DFT results

rhombohedral Ga₃ZnZr₂ (R-3m)
functional: HSE12s+SOC
theoretical band gap: 0.00 eV